First-principles data

With G0W0 from r2SCAN, we obtain for orthorhombic CaTiO3 [Pnma] (start: r²SCAN) a r2SCAN-based G0W0 direct–fundamental gap difference of 0.00 eV.
Calculations on orthorhombic Li2CdSiS4 [Pmn21] (start: r²SCAN) with G0W0 from r2SCAN yield a r2SCAN-based G0W0 direct–fundamental gap difference of 0.05 eV.